First-principles data

| Formula | Space group | System | Theory | Remark | ¹⁴N A-tensor eigenvalue of smallest magnitude [MHz] | Nitrogen-14 hyperfine interaction tensor eigenvalue with the middle absolute value [MHz] | Largest-magnitude principal value of the ¹⁴N hyperfine tensor [MHz] | Part of the ¹⁴N hyperfine constant a_iso due to core-electron spin polarization [MHz] |
|---|---|---|---|---|---|---|---|---|
| wurtzite AlN | P63mc | Ga on Al's site next to interstitial H, charge 0, spin 1/2, about Cs symmetry, nucleus: N with 4 Al at 1.88 to 1.90 Å, 2.32 Å from the atom with the most spin | HSE06 | this charge is never the stable one | 5.48 | 5.55 | 14.9 | -2.80 |